Calculated properties

r2SCAN predicts that an In atom (bonded to 6 O; 3.58 Å from the defect) at an O vacancy holding one H (charge +1; as H on metal; the missing O was bonded to 2 In and 1 Ga; nearest metals In at 2.0 Å, Ga at 2.0 Å, In at 2.1 Å, Ga at 3.0 Å and In at 3.5 Å) in low-density amorphous structure of InGaZnO4 at 5.24 grams per cubic centimetre (remark: such values missed their lab check, which had only other elements; a learned potential made the glass) has a ¹¹⁵In nuclear quadrupole coupling constant (C_Q) of 267 MHz and an electric field gradient asymmetry parameter of 0.70. LAK on r2SCAN geometries gives an In atom (bonded to 5 O; 3.89 Å from the defect) at interstitial H (charge -1; as H on metal; nearest metals Ga at 1.8 Å, In at 2.1 Å, Zn at 2.6 Å, Zn at 2.7 Å and In at 3.0 Å) in amorphous InGaZnO_x (In/Ga/Zn molar ratio 2/1/1) (remark: such values missed their lab check, which had only other elements; a learned potential made the glass; usually not the lowest form at this charge) a ¹¹⁵In nuclear quadrupole coupling constant (C_Q) of 298 MHz.